Simulation summary

gas-phase dissociative ionization e⁻ + Ti(CH2SiMe3)Cl3 → Ti(CH2SiMe3)Cl2 + Cl⁺ + 2 e⁻ / r2SCAN-D4//ωB97X-D3(BJ) (remark: not checked against measurements) / thermochemical threshold energy at 0 K 17.54 eV
OH/Si(111) at 1 ML coverage (one OH atop each surface Si), band of the bend of OH bonded to Si (mixed with the motion of the slab's own bonds; 9 modes per cell), A$_{cell}$ = 1.2 nm² / DFT-PBEsol (remark: an idealized termination) / harmonic wavenumber (intensity-weighted mean) 919 cm-1